Calculated properties

Q: What does r2SCAN give for LiHoZrS4 in Imma (remark: 4f levels left out)?
A: The convex hull distance ΔE_hull is 0.0 meV/atom and the D_calc is 4.03 g/cc.